Calculated properties

* hexagonal BN, pair made of a Si-on-B substitution and a Be-on-B substitution, at the measured lattice, charge +1, spin 1/2, about C1 symmetry, nucleus: B with 3 N at 1.43 to 1.45 Å, 1.45 Å from the atom with the most spin: HSE06 (remark: in a test radical the isotropic part was over 25% off the all-electron value) A(¹¹B) principal value (smallest in magnitude) -13.3 MHz, middle ¹¹B hyperfine tensor eigenvalue (ordered by magnitude) -20.8 MHz, largest-magnitude principal value of the ¹¹B hyperfine tensor -24.8 MHz, core-polarization correction to the ¹¹B Fermi-contact hyperfine coupling 3.70 MHz